InGaZnO₄ (amorphous, low density, 5.53 g/cm³), O atom (bonded to 2 In and 1 Ga; 3.89 Å from the defect) at interstitial H (charge -1; as H on metal; nearest metals Zn at 1.6 Å, Zn at 2.0 Å, Zn at 2.6 Å, Ga at 3.1 Å and Ga at 3.2 Å)
functional: r²SCAN
remark: not checked against measurements; a learned potential made the glass; usually not the lowest form at this charge; without the cell's charged background, about 0.2 eV higher per unit of positive charge; with the core hole its sign may differ
O 1s BE shift (initial state only) vs. mean O BE of the defect-free film: -0.39 eV
initial-state O 1s core-level binding energy shift relative to the same atom in the defect-free structure: -0.01 eV